## Ba2InBiO6 (P4/mmm), P4/mmm order with 67% unlike pairs
WC results
remark: doubtful: it includes the strain energy of another functional's geometry
energy relative to the Fm-3m order: 14.55 meV/atom

## Fe6PtNi (P4/mmm), P4/mmm order with 33% unlike pairs
PET-OMat-S (machine-learned potential) results
remark: doubtful: it relaxed to a cell whose proportions differ from the given one's by over 8%
energy relative to the Fm-3m order: -14.61 meV/atom

## tetragonal Cs2CdZnF6 (P4/mmm), P4/mmm ordering, 67% unlike pairs
MACE-MPA-0 (machine-learned potential) results
energy relative to the Fm-3m order: 5.843 meV/atom

## tetragonal Co2MnGa (P4/mmm), P4/mmm ordering, 33% unlike pairs
RPA@PBEsol results
remark: doubtful: it includes the strain energy of another functional's geometry
energy relative to the Fm-3m order: 57.77 meV/atom

## PtNiAl2 (P4/mmm), P4/mmm order with 67% unlike pairs
PET-OMat-S (machine-learned potential) results
energy relative to the Fm-3m order: 28.62 meV/atom

## TiNiCo6 (P4/mmm), P4/mmm order with 33% unlike pairs
GGA-PBEsol results
energy relative to the Fm-3m order: -27.42 meV/atom

## tetragonal Ca6SnSiO2 (P4/mmm), P4/mmm ordering, 33% unlike pairs
HSE06 hybrid DFT results
energy relative to the Fm-3m order: -4.048 meV/atom

## tetragonal FeRh2In (P4/mmm), P4/mmm ordering, 67% unlike pairs
RPA@PBEsol results
remark: doubtful: it includes the strain energy of another functional's geometry
energy relative to the Fm-3m order: 44.29 meV/atom

## TiCu2Al (Pm-3m)
BEEF-vdW results
remark: doubtful: it includes the strain energy of another functional's geometry
energy relative to the Fm-3m order: 101.1 meV/atom

## Ba2MnTeO6 (P4/mmm), P4/mmm order with 67% unlike pairs
SevenNet-l3i5 (machine-learned potential) results
energy relative to the Fm-3m order: 61.43 meV/atom

## tetragonal AgSbH6 (P4/mmm), P4/mmm ordering, 33% unlike pairs
RPA@r2SCAN results
energy relative to the Fm-3m order: 83.98 meV/atom

## tetragonal Ba2ZrGeO6 (P4/mmm), P4/mmm ordering, 33% unlike pairs
GGA-PBEsol results
energy relative to the Fm-3m order: 52.49 meV/atom

## tetragonal NbWMn2 (P4/mmm), P4/mmm ordering, 67% unlike pairs
DFT-LDA results
remark: doubtful: it includes the strain energy of another functional's geometry
energy relative to the Fm-3m order: 2.631 meV/atom

## tetragonal Ir2ZnAl (P4/mmm)
GGA-PBEsol results
energy relative to the Fm-3m order: 15.36 meV/atom

## tetragonal MgZrNi2 (P4/mmm), P4/mmm ordering, 67% unlike pairs
GGA-PBEsol results
remark: doubtful
energy relative to the Fm-3m order: 68.73 meV/atom

## tetragonal ScCo2Sn (P4/mmm), P4/mmm ordering, 33% unlike pairs
HSE12s results
remark: doubtful: it includes the strain energy of another functional's geometry
energy relative to the Fm-3m order: 281.4 meV/atom